DFT results

CaCu2P2 [I4/mmm] by DFT-r2SCAN => states at the Fermi level 0.24 per eV per atom